Simulation summary

compound, system, method, remark, "ΔEf, charge state -1 [eV]"
interstitial O near the interface of SiO2 on Si(001) under 1.5% biaxial tension, "5.1 Å into the amorphous SiO2 from interface 2, bonded to 1 O + 1 Si at charge 0, bonded to 2 Si at charge -2, Fermi level at the VBM of Si, against O2 molecules", HSE06, one site in one model; the defect moves or rebonds away from this site; its depth differs with its charge; not checked against measurements, 1.56